Q: What does PET-OMAD-S (machine-learned potential) give for intermetallic ZrTi$_{5}$ (P$\bar{6}$2m, #189)?
A: The E$_{f}$ is 0.02 eV atom⁻¹.